First-principles data

Cs2Np2ZrSe6 (C2/m) by r2SCAN+rVV10 → mh* (∥ b) 0.40 m_e, effective hole mass parallel to a 0.52 m_e, hole effective mass mh* normal to the (001) plane 32 m_e